DFT results

Compound	System	Functional	Remark	Valence band maximum relative to that of the wurtzite film, aligned at the anions [eV]	Energy of the lowest unoccupied state measured from the wurtzite film's, with the anions as the common reference [eV]
layered hexagonal GaN co-doped with 8.33 cat% Ca and 8.33 cat% Hf, held flat	epitaxial constraint: wurtzite-phase (0001), biaxial strain +2%, single quasirandom configuration, Ga$_{40}$Ca$_{4}$Hf$_{4}$N$_{48}$	HSE06 on r²SCAN+rVV10 geometries	not checked against measurements	0.47	0.25
layered hexagonal AlN co-doped with 16.7 cat% Zn and 16.7 cat% Zr, held flat	epitaxial constraint: wurtzite-phase (0001), biaxial strain -2%, single quasirandom configuration, Al$_{32}$Zn$_{8}$Zr$_{8}$N$_{48}$	HSE06 on r²SCAN+rVV10 geometries	not checked against measurements	0.43	-0.24
layered hexagonal (held flat) AlN with Zn on 8.33% of the cation sites and Hf on 8.33% of the cation sites	clamped to the wurtzite phase's (0001) plane at +1% biaxial strain, one quasi-random Al40Zn4Hf4N48 cell	HSE06 on r²SCAN+rVV10 geometries	not checked against measurements	0.87	0.44
layered hexagonal (held flat) AlN with Ca on 16.7% of the cation sites and Ti on 16.7% of the cation sites	clamped to the wurtzite phase's (0001) plane at -2% biaxial strain, one quasi-random Al32Ca8Ti8N48 cell	HSE06 on r²SCAN+rVV10 geometries	not checked against measurements	0.47	-0.28